DFT results

[r²SCAN] Sm2PtGe2 (space group C2/m, no. 12): E_form = -1.10 eV atom⁻¹
[r²SCAN+rVV10] GaS (space group R-3m): E_form = -0.77 eV atom⁻¹; vs lab value: GaS (P63/mmc): formation enthalpy = -196 kJ/mol
[r²SCAN] Y3GaO (space group Cmcm, no. 63): E_form = -1.58 eV atom⁻¹
[HSE06+D3] Bi8Se3 (space group R-3m, no. 166): E_form = -0.18 eV atom⁻¹